Relaxed structures from a DFT study of gaseous BMe2(SiMe3); name: dimethyl(trimethylsilyl)borane

They can include metastable forms and fragments. An ion may have rearranged or come apart. Learned potentials proposed many of the starting structures.

The neutral form of BMe2(SiMe3) (1 B, 5 C, 15 H and 1 Si atoms, singlet), relaxed in ωB97X-D3(BJ):
22
pbc="F F F"
B -0.11 0.346 -1.216
C -1.155 1.41 -1.712
H -1.368 2.218 -0.995
H -2.103 0.841 -1.809
H -0.948 1.839 -2.706
C 0.821 -0.373 -2.261
H 1.184 -1.37 -1.965
H 1.721 0.274 -2.318
H 0.412 -0.418 -3.284
C 1.868 -0.186 1.244
Si 0.054 -0.159 0.741
C -0.648 -1.894 0.966
C -0.876 1.02 1.874
H 1.983 -0.516 2.289
H 2.445 -0.877 0.607
H 2.326 0.812 1.156
H -0.123 -2.622 0.328
H -0.542 -2.225 2.012
H -1.719 -1.933 0.71
H -0.484 2.047 1.79
H -1.948 1.052 1.62
H -0.79 0.713 2.929

The cation of BMe2(SiMe3) (1 B, 5 C, 15 H and 1 Si atoms, charge +1, doublet), relaxed in ωB97X-D3(BJ):
22
pbc="F F F"
B -1.255 -0.537 0.339
C -1.87 -1.245 -0.872
H -1.241 -2.109 -1.154
H -2.88 -1.62 -0.628
H -1.931 -0.598 -1.761
C -1.55 -0.233 1.81
H -2.142 -1.058 2.246
H -0.688 -0.02 2.456
H -2.2 0.665 1.814
C 1.877 -0.88 0.631
Si 0.828 0.373 -0.241
C 0.896 0.328 -2.086
C 0.734 2.059 0.51
H 2.932 -0.619 0.432
H 1.73 -0.871 1.72
H 1.716 -1.899 0.249
H 0.134 0.973 -2.548
H 1.885 0.713 -2.394
H 0.8 -0.693 -2.486
H 0.63 2.031 1.604
H 1.678 2.582 0.274
H -0.085 2.658 0.083

The anion of BMe2(SiMe3) (1 B, 5 C, 15 H and 1 Si atoms, charge -1, doublet), relaxed in ωB97X-D3(BJ):
22
pbc="F F F"
B -0.286 1.109 0.635
C -0.513 2.491 -0.175
H -0.142 3.374 0.387
H -1.594 2.693 -0.354
H -0.023 2.521 -1.167
C -0.93 1.069 2.12
H -2.039 1.177 2.093
H -0.722 0.138 2.68
H -0.573 1.908 2.754
C 1.049 -1.85 0.869
Si 0.276 -0.533 -0.28
C -1.069 -1.567 -1.198
C 1.557 -0.262 -1.672
H 0.346 -2.116 1.678
H 1.968 -1.465 1.344
H 1.3 -2.775 0.32
H -0.65 -2.471 -1.68
H -1.558 -0.958 -1.978
H -1.856 -1.889 -0.493
H 2.494 0.156 -1.266
H 1.794 -1.204 -2.2
H 1.17 0.455 -2.417

The neutral form of BMe(SiMe3) (1 B, 4 C, 12 H and 1 Si atoms, doublet), relaxed in ωB97X-D3(BJ):
18
pbc="F F F"
B -1.593 -0.167 0.35
C -2.562 -1.37 0.319
H -3.636 -1.124 0.333
H -2.347 -1.908 1.267
H -2.362 -2.094 -0.491
C 1.082 0.933 1.58
Si 0.31 0.313 -0.016
C 1.351 -1.117 -0.664
C 0.318 1.683 -1.301
H 1.071 0.157 2.362
H 0.543 1.811 1.967
H 2.132 1.222 1.409
H 1.387 -1.947 0.06
H 0.943 -1.513 -1.608
H 2.388 -0.792 -0.856
H 1.353 1.986 -1.529
H -0.228 2.569 -0.941
H -0.149 1.356 -2.244

The cation of BMe(SiMe3) (1 B, 4 C, 12 H and 1 Si atoms, charge +1, singlet), relaxed in ωB97X-D3(BJ):
18
pbc="F F F"
B -1.401 -0.239 0.295
C -2.83 -0.485 0.598
H -3.219 -1.306 -0.035
H -3.427 0.427 0.402
H -2.955 -0.768 1.662
C 1.262 0.788 1.462
Si 0.573 0.099 -0.122
C 1.237 -1.578 -0.574
C 0.545 1.312 -1.531
H 1.183 0.078 2.298
H 0.784 1.736 1.751
H 2.334 0.994 1.303
H 1.155 -2.299 0.253
H 0.747 -1.998 -1.465
H 2.309 -1.466 -0.809
H 1.589 1.536 -1.806
H 0.065 2.263 -1.256
H 0.048 0.906 -2.425

The anion of BMe(SiMe3) (1 B, 4 C, 12 H and 1 Si atoms, charge -1, triplet), relaxed in ωB97X-D3(BJ):
18
pbc="F F F"
B -1.723 0.091 -0.004
C -2.811 -0.783 0.776
H -3.85 -0.537 0.488
H -2.761 -0.651 1.877
H -2.693 -1.872 0.591
C 1.194 0.662 1.387
Si 0.194 0.221 -0.193
C 1.107 -1.358 -0.793
C 0.746 1.552 -1.439
H 1.032 -0.096 2.173
H 0.867 1.635 1.792
H 2.28 0.717 1.182
H 0.932 -2.195 -0.095
H 0.732 -1.668 -1.784
H 2.199 -1.197 -0.868
H 1.848 1.6 -1.519
H 0.374 2.543 -1.131
H 0.332 1.337 -2.438
